First-principles data

formula & space group & case & theory & remark & result \\
\hline
CaCuFeP2 & I-4m2, No. 119 & - & PBEsol & not the ground state & N(E) within ~0.2 eV of EF 0.570 states/eV per atom; spin polarisation in the vicinity of the Fermi level -44.10 %; GH 76.13 GPa; E_Hill 184.2 GPa; c11 208.8 GPa; c12 52.38 GPa \\
NiAlSn & F-43m & on the lattice of NiAlGe & LDA & - & magnetic moment 0.00 Bohr magnetons per atom \\